Hf6CN (space group P312) was studied in rMS-RPBEl, where its enthalpy of formation equals -0.7 eV per atom.